PBEsol predicts that polar orthorhombic (Pca21) HfO2 with C on 1.56% of the anion sites and compensating vacancies on 1.56% of the O sites (stress-free, Hf32CO62 cell, uniform polarization reversal through the tetragonal structure) (remark: not checked against measurements) has a polarization switching barrier of 47.3 meV per formula unit, an end-point energy difference of the switching path (final minus initial) at fixed dopant arrangement of 0.0 meV per formula unit and a spontaneous polarization P_s (half the switched charge along c) of 48.3 μC/cm2. LDA gives wurtzite AlN with 16.7% Zn and 16.7% Ti on the cation sublattice ((0001) film, -2% biaxial strain, Al₃₂Zn₈Ti₈N₄₈ SQS cell, homogeneous polarization switching via the h-BN-like structure) (remark: not checked against measurements) a polarization switching barrier of 454.1 meV per formula unit, an end-point energy difference of the switching path (final minus initial) at fixed dopant arrangement of -2.2 meV per formula unit and a spontaneous polarization P_s (half the switched charge along c) of 140.6 μC/cm2. HSE06 on r²SCAN+rVV10 geometries predicts that polar o-HfO₂ with 6.25% of the cations replaced by In and 1.56% of the O sites left vacant as compensation (uniform switching with polar-spacer interchange, (111) film, ε_biax = +2%, one quasirandom Hf₃₀In₂O₆₃ cell) (remark: not checked against measurements; may be too low, as this method's own top may lie elsewhere; another path to the same state is lower) has a polarization switching barrier of 34.8 meV per formula unit. r2SCAN gives polar Pca21 ZrO₂ containing 6.25 Al atoms per 100 cation sites and 1.56 compensating vacancies per 100 O sites (dopants successively filling adjacent cation sheets normal to [001]) (Zr₃₀Al₂O₆₃ cell at zero stress, most favorable ferroelectric switching path found without constraints in 32 formula units) (remark: not checked against measurements) a polarization switching barrier of 25.2 meV per formula unit. LDA gives polar orthorhombic (Pca21) Hf₀.₅Zr₀.₅O₂ with Al on 3.12% of the cation sites and H on 1.56% of the anion sites (zero external stress, single Zr₁₆Hf₁₅AlO₆₃H SQS cell, lowest-lying free (unconstrained) switching path found, 32-f.u. cell) (remark: not checked against measurements) a polarization switching barrier of 43.6 meV per formula unit. LDA gives polar orthorhombic (Pca21) HfO2 with Sc on 6.25% of the cation sites and compensating vacancies on 1.56% of the O sites ((111) film at 0% biaxial strain, one quasi-random Hf30Sc2O63 cell, uniform polarization reversal with oxygen crossing the cation planes, through Pbcm) (remark: not checked against measurements) a polarization switching barrier of 167.5 meV per formula unit, an end-point energy difference of the switching path (final minus initial) at fixed dopant arrangement of 1.7 meV per formula unit and a spontaneous polarization P_s (half the switched charge along c) of 67.0 μC/cm2. HSE06 on r²SCAN+rVV10 geometries gives polar orthorhombic (Pca21) Hf₀.₅Zr₀.₅O₂ with Ce on 12.5% of the cation sites ((001) thin film, -2% epitaxial strain, one Hf₁₄Zr₁₄Ce₄O₆₄ SQS supercell, lowest unconstrained path found for ferroelectric switching of 32 f.u.) (remark: not checked against measurements) a polarization switching barrier of 31.8 meV per formula unit. r2SCAN predicts that polar o-Hf₀.₅Zr₀.₅O₂ with 6.25% of the cations replaced by Er and 1.56% of the O sites left vacant as compensation (biaxially strained (-2%) (111) film, single Hf₁₅Zr₁₅Er₂O₆₃ SQS, coherent polarization reversal, O-crossing path through Pbcm (cation planes traversed)) (remark: not checked against measurements) has a polarization switching barrier of 146.7 meV per formula unit, an end-point energy difference of the switching path (final minus initial) at fixed dopant arrangement of 9.7 meV per formula unit and a spontaneous polarization P_s (half the switched charge along c) of 66.6 μC/cm2.